formula & space group & theory & remark & energy of formation [eV per atom] \\
\hline
ordered Hf0.75Zr0.25S1.25Te0.75 & P3m1, No. 156 & DFT (LDA) & doubtful: it includes the strain energy of another functional's geometry & -1.36 \\
As2Ga3Sb & P3m1, No. 156 & DFT-HSE06 & doubtful: it includes the strain energy of another functional's geometry & -0.36 \\
Cu2ScZr & P4mm, No. 99 & MACE-MPA-0 (machine-learned potential) & - & -0.15 \\
Zn5AuCu2 & I4/mmm & rMS-RPBEl & doubtful: it includes the strain energy of another functional's geometry & -0.11 \\